Computed values

1. Ca₂NiRuSn₄ (space group No. 38), Mössbauer hyperfine parameters of 119Sn: r²SCAN mean isomer shift against CaSnO3 or SnO2 1.87 mm/s
2. CaIn₁₅Sn₄ (space group No. 123), Mössbauer hyperfine parameters of 119Sn: r²SCAN mean isomer shift against CaSnO3 or SnO2 2.83 mm/s
3. Ga₃Sn₄ (space group No. 12), Mössbauer hyperfine parameters of 119Sn: r²SCAN mean isomer shift against CaSnO3 or SnO2 2.50 mm/s
4. SrRuPdSn₂ (space group No. 129), Mössbauer hyperfine parameters of 119Sn: r²SCAN mean isomer shift against CaSnO3 or SnO2 1.77 mm/s
5. V12Sn3As (space group Pmmm), 119Sn Mössbauer spectrum: r²SCAN mean isomer shift against CaSnO3 or SnO2 1.43 mm/s
6. Sr₂CuAu₃Sn₄ (space group No. 115), Mössbauer hyperfine parameters of 119Sn: r²SCAN mean isomer shift against CaSnO3 or SnO2 2.00 mm/s
7. Sr₂Rh₃AgSn₄ (space group No. 115), Mössbauer hyperfine parameters of 119Sn: r²SCAN mean isomer shift against CaSnO3 or SnO2 1.78 mm/s
8. La8Sn5Sb (space group I-4), 119Sn Mössbauer spectrum: r²SCAN mean isomer shift against CaSnO3 or SnO2 1.91 mm/s